Computed values

Cd2MgZn3O6 in P1 | HSE06 hybrid DFT | computed bandgap: 2.08 eV
AlAgPtPd in I4/mmm, no. 139 | N12 | formation energy: -0.64 eV/atom
Sc2PbTiO6 in R3 | HSE06 hybrid DFT | computed lowest direct bandgap: 3.978 eV
Cu<sub>3</sub>IrMg<sub>4</sub> in P4/mmm, no. 123 | PET-MAD-S 1.6 (machine-learned potential) (remark: without LO-TO splitting) | maximum zone-center phonon frequency (no LO-TO splitting): 334 1/cm